DFT results

Compound, Symmetry, System, Functional, Remark, Result
dimolybdenum nitride (Mo₂N), "P3̄1m, No. 162", -, PBEsol+DMFT, -, largest lasting moment of a d shell in the paramagnet 0.086 μB; largest instantaneous moment of a d shell 1.758 μB; mass enhancement of the quasiparticles 1.139
Ti2FeIr2PdTl2, P-4m2, on the lattice of Ti2FeIr2PdAl2, PBEsol+DMFT, -, largest lasting moment of a d shell in the paramagnet 0.683 μB; largest instantaneous moment of a d shell 1.796 μB; mass enhancement of the quasiparticles 1.498
Al₃Mn, "P4₂/mnm, No. 136", -, PBEsol+DMFT, -, largest lasting moment of a d shell in the paramagnet 0.793 μB; largest instantaneous moment of a d shell 1.998 μB; mass enhancement of the quasiparticles 1.836
MoBaH₆, "R3̄m, No. 166", -, PBEsol+DMFT, -, largest lasting moment of a d shell in the paramagnet 2.456 μB; largest instantaneous moment of a d shell 2.797 μB
MgTaRh2, Fm-3m, -, PBEsol+DMFT, -, largest lasting moment of a d shell in the paramagnet 0.080 μB; largest instantaneous moment of a d shell 1.170 μB; mass enhancement of the quasiparticles 1.077
FeRhCaAsP, "Imm2, No. 44", strained +1.5% in shear between [010] and [001], PBEsol+DMFT, -, largest lasting moment of a d shell in the paramagnet 0.365 μB; largest instantaneous moment of a d shell 1.775 μB; mass enhancement of the quasiparticles 1.292
GaCrMgO₄, "Imma, No. 74", -, PBEsol+DMFT, not the ground state, largest lasting moment of a d shell in the paramagnet 2.931 μB; largest instantaneous moment of a d shell 3.066 μB
TaCr2MnO8, Cm, -, PBEsol+DMFT, -, largest lasting moment of a d shell in the paramagnet 2.931 μB; largest instantaneous moment of a d shell 3.112 μB
Pd₅MnAs, "P4/mmm, No. 123", -2% equibiaxial strain in (001), PBEsol+DMFT, not the ground state, largest lasting moment of a d shell in the paramagnet 4.169 μB; largest instantaneous moment of a d shell 4.240 μB
ZrAl3-type Pd₃Mn, -, -4.5% equibiaxial strain in (001), PBEsol+DMFT, -, largest lasting moment of a d shell in the paramagnet 4.039 μB; largest instantaneous moment of a d shell 4.122 μB
ScRuZn5, P4/mmm, +2.4% biaxial strain in the (001) plane, PBEsol+DMFT, -, largest lasting moment of a d shell in the paramagnet 0.111 μB; largest instantaneous moment of a d shell 1.310 μB; mass enhancement of the quasiparticles 1.057
In₃Rh₂, "P3̄m1, No. 164", -, PBEsol+DMFT, -, largest lasting moment of a d shell in the paramagnet 0.053 μB; largest instantaneous moment of a d shell 1.133 μB; mass enhancement of the quasiparticles 1.083
Mo₂VSe₆, "P3̄1m, No. 162", -, PBEsol+DMFT, -, largest lasting moment of a d shell in the paramagnet 0.285 μB; largest instantaneous moment of a d shell 1.890 μB; mass enhancement of the quasiparticles 1.228
Gd2Mo2O7, C2/m, -, PBEsol+DMFT, -, largest lasting moment of a d shell in the paramagnet 0.502 μB; largest instantaneous moment of a d shell 1.678 μB
NbLiS₃, "R3̄, No. 148", -, PBEsol+DMFT, -, largest lasting moment of a d shell in the paramagnet 0.071 μB; largest instantaneous moment of a d shell 1.618 μB
CoAuNa₂O₄, "Pm, No. 6", 6 GPa, PBEsol+DMFT, -, largest lasting moment of a d shell in the paramagnet 1.985 μB; largest instantaneous moment of a d shell 2.163 μB
ordered Nb₃Al₀.₅Ga₀.₅, "P4̄m2, No. 115", -, PBEsol+DMFT, -, largest lasting moment of a d shell in the paramagnet 0.184 μB; largest instantaneous moment of a d shell 1.742 μB; mass enhancement of the quasiparticles 1.133
Cr₂NbSe₅S, "Cm, No. 8", uniaxially strained by +1% along [010], PBEsol+DMFT, -, largest lasting moment of a d shell in the paramagnet 2.799 μB; largest instantaneous moment of a d shell 3.129 μB
Co₃Ta₄, "P6/mmm, No. 191", -, PBEsol+DMFT, -, largest lasting moment of a d shell in the paramagnet 0.182 μB; largest instantaneous moment of a d shell 1.486 μB; mass enhancement of the quasiparticles 1.196
AlIn₂TiO₆, "R3, No. 146", -1% equibiaxial strain in (0001), PBEsol+DMFT, -, largest lasting moment of a d shell in the paramagnet 0.959 μB; largest instantaneous moment of a d shell 1.335 μB
MoNbTi₂Se₈, "Cm, No. 8", "ε_biax = +1.5% in the (100) plane, all other strains zero", PBEsol+DMFT, -, largest lasting moment of a d shell in the paramagnet 0.466 μB; largest instantaneous moment of a d shell 1.853 μB; mass enhancement of the quasiparticles 1.269
SnIn₂MnO₆, "R3, No. 146", +3% equibiaxial strain in (101̄0), PBEsol+DMFT, -, largest lasting moment of a d shell in the paramagnet 4.857 μB; largest instantaneous moment of a d shell 4.871 μB
PbNiLu, "P6₃mc, No. 186", 4 GPa, PBEsol+DMFT, -, largest lasting moment of a d shell in the paramagnet 0.121 μB; largest instantaneous moment of a d shell 0.994 μB; mass enhancement of the quasiparticles 1.251
Au₂Ti, "I4/mmm, No. 139", strained +3.6% in shear between [100] and [001], PBEsol+DMFT, -, largest lasting moment of a d shell in the paramagnet 0.384 μB; largest instantaneous moment of a d shell 1.681 μB; mass enhancement of the quasiparticles 1.436
SnFe₂Ti, "P4/mmm, No. 123", -, PBEsol+DMFT, -, largest lasting moment of a d shell in the paramagnet 0.154 μB; largest instantaneous moment of a d shell 1.696 μB; mass enhancement of the quasiparticles 1.512
VCo2Pt, P4/mmm, -, PBEsol+DMFT, -, largest lasting moment of a d shell in the paramagnet 0.340 μB; largest instantaneous moment of a d shell 1.896 μB; mass enhancement of the quasiparticles 1.619
RuIrScB₂, "I4̄m2, No. 119", -, PBEsol+DMFT, -, largest lasting moment of a d shell in the paramagnet 0.092 μB; largest instantaneous moment of a d shell 1.486 μB; mass enhancement of the quasiparticles 1.050
FeV2Si2, P4/mbm, -, PBEsol+DMFT, -, largest lasting moment of a d shell in the paramagnet 1.055 μB; largest instantaneous moment of a d shell 1.912 μB; mass enhancement of the quasiparticles 2.562
Co₈Fe, "I4/mmm, No. 139", -, PBEsol+DMFT, -, largest lasting moment of a d shell in the paramagnet 1.674 μB; largest instantaneous moment of a d shell 2.336 μB; mass enhancement of the quasiparticles 2.268
ZrNi8, I4/mmm, on the lattice of ZrIr8, PBEsol+DMFT, -, largest lasting moment of a d shell in the paramagnet 0.369 μB; largest instantaneous moment of a d shell 1.047 μB; mass enhancement of the quasiparticles 2.663
Nb2MoNi, P4/mmm, -, PBEsol+DMFT, -, largest lasting moment of a d shell in the paramagnet 0.143 μB; largest instantaneous moment of a d shell 1.741 μB; mass enhancement of the quasiparticles 1.230
Co₃Nb, "I4/mmm, No. 139", 3 GPa, PBEsol+DMFT, -, largest lasting moment of a d shell in the paramagnet 0.416 μB; largest instantaneous moment of a d shell 1.726 μB; mass enhancement of the quasiparticles 1.632